Computed values

| compound | system | method | remark | initial-state O 1s core-level shift (CLS) from the mean O binding energy in the defect-free film [eV] | ΔE_B(O 1s, initial state) with respect to the same site in the defect-free cell [eV] |
|---|---|---|---|---|---|
| a-InGaZnO4 model prepared by cooling at 3 K/ps | O atom (bonded to 2 In and 3 Zn; to 2 In and 2 Zn without the defect; 3.75 Å from the defect) at interstitial H (charge +1; as a hydroxyl; nearest metals Zn at 2.4 Å, Zn at 2.5 Å, In at 2.6 Å, Ga at 2.9 Å and In at 3.0 Å) | r2SCAN meta-GGA | not checked against measurements; a learned potential made the glass; includes a lasting rearrangement of the glass; without the cell's charged background, about 0.2 eV higher per unit of positive charge; with the core hole its sign may differ | -0.05 | 0.08 |